Calculated properties

cyclo[CH(O)CHCHCHCHCH]* decomposition to C₆H₆* and adsorbed atomic oxygen on the (211) surface of rhodium was studied in rev-vdW-DF2, where its length of the breaking O-C bond in the transition state equals 1.85 Å, its magnitude of the TS imaginary frequency with the slab atoms held fixed equals 433 cm-1, its net Bader charge of the adsorbate at the transition state equals -0.69 e and its ZPVE correction to the forward barrier height equals -0.04 eV.